We ran PBE on a (11-20)-oriented surface of GaAl₂Sb₃ (P3m1) (thickness t = 4.4 Å) and found that its electron affinity is 3.73 eV.

When a (001)-oriented surface of SnBi (Cmce) (thickness t = 13.0 Å) is calculated with MACE-MPA-0 (machine-learned potential), the surface energy is 0.25 J/m2.

We ran PBEsol on Ti₂SiGe (Pmmm) and found that its density of states within about 0.4 eV of the Fermi level is 0.635 states/eV per atom.

We ran PBE on a (010)-oriented surface of CoAgAs₄ (P2₁/c) (thickness t = 12.0 Å) and found that its calculated band gap is 0.00 eV.